crystal; space group; case; method; remark; static k value; observed
AgBSSe; No. 24; -; r2SCAN+D4; -; 10.0; -
Rb2AgInCl6; No. 225; in the Rb2AgGaCl6 lattice; DFT (PBEsol); doubtful; 11.0; -
MgCdZn2Te4; R3m; -; DFT (PBEsol); doubtful; 10.8; -
Pb2MgS3; P-3m1; -; DFT (PBEsol); doubtful; 56.2; -
Cs2BaZn2Se3S; No. 8; -; DFT (PBEsol); -; 10.8; -
AlIn3S6; Cm; -; DFT (PBEsol); -; 7.8; -
ZnGa2STeSe2; No. 1; -; DFT (r2SCAN); -; 10.1; -
Cu2ScAlCl8; No. 5; -; DFT (r2SCAN); -; 4.8; -
Al3BN4; P-43m; +1% biaxial strain in the (110) plane; r2SCAN+D4; -; 9.9; -
potassium indium tungstate (KInW2O8); No. 164; -; DFT (r2SCAN); -; 6.2; -
BaLa2HfO6; No. 146; -; DFT (r2SCAN); -; 19.3; -
Na2CaO2; No. 164; -; DFT (PBEsol); -; 11.9; -
RbSnP; No. 156; -; DFT (PBEsol); doubtful; 12.3; -
GaB4As2P2Sb; No. 1; -; DFT (r2SCAN); -; 10.8; -
SrAuSi2P3; P21/m; -; DFT (PBEsol); doubtful; 19.0; -
ZnBeSe2; No. 122; -; DFT (LDA); -; 9.0; -
CsScS2; R3m; -; DFT (PBEsol); -; 15.2; -
YCs2BiSeS3; Pm; -; DFT (PBEsol); -; 21.0; -
Cs2LiAlH6; P-3m1; -; DFT (r2SCAN); -; 7.4; -
CsRb5Au2Br4; No. 12; -; r2SCAN+D4; -; 5.2; -
Li2MgGeTe4; No. 82; biaxially strained by +2% in the (001) plane; DFT (PBEsol); -; 9.6; -
CsNa2BiBr6; No. 146; biaxially strained by -2.4% in the (0001) plane; DFT (r2SCAN); -; 8.0; -
high-temperature hexagonal barium aluminate; -; [1-100], [0001] shear strain component = +3.6%; DFT (r2SCAN); -; 11.2; -
Cd2ZnSe3; No. 9; -; DFT (PBEsol); doubtful; 11.3; -
Mg3Zn3S2Te4; No. 8; -; DFT (PBEsol); doubtful; 9.7; -
cesium peroxide (CsO); No. 64; -; r2SCAN+D3(BJ)-ATM; -; 8.3; -
Ca2HfZrGe2O10; No. 2; -; DFT (PBEsol); doubtful: the cell's symmetry or starting geometry may have kept it from a lower structure; 26.7; -
strontium hafnate (SrHfO3); No. 63; biaxially strained by +1.5% in the (001) plane; DFT (PBEsol); -; 32.4; unstrained SrHfO3 (Pnma): static permittivity = 31 (ceramic, at 1 MHz)
RbLi2InBr4Cl2; P-1; -; DFT (r2SCAN); -; 7.1; -
NaLuRuH6; No. 216; [110], [001] shear strain component = +6.75%; DFT (PBEsol); -; 12.9; -
CsKAg2O4; No. 5; -; DFT (PBEsol); -; 6.9; -
barium zirconate (BaZrO3); No. 194; -; DFT (PBEsol); -; 56.9; BaZrO3 (Pm-3m): static permittivity = 43 (ceramic, at 1 MHz)